1. TaSi2 [P6222], interstitial Cl, under 1 bar each of HCl and H2, if no compound forms: r2SCAN (remark: not checked against measurements) log₁₀ c_eq (dissolved Cl atoms per host atom, T = 100 °C) -108.8, log₁₀ c_eq (dissolved Cl atoms per host atom, T = 400 °C) -62.5, log₁₀ c_eq (dissolved Cl atoms per host atom, T = 800 °C) -41.0
2. Ti2N [P4_2/mnm, no. 136], interstitial Cl (Cl_i), kick-out configuration with Cl on the N site, in equilibrium with 1 bar HCl and 1 bar H2, provided no compound precipitates: r2SCAN (remark: not checked against measurements; the lowest interstitial has a host atom off its site, which may take a high barrier to reach; in the undisturbed crystal it would dissolve less, bind to vacancies more strongly and perhaps move faster) log₁₀ c_eq (dissolved Cl atoms per host atom, T = 100 °C) -39.6, log₁₀ c_eq (dissolved Cl atoms per host atom, T = 400 °C) -24.2, log₁₀ c_eq (dissolved Cl atoms per host atom, T = 800 °C) -16.9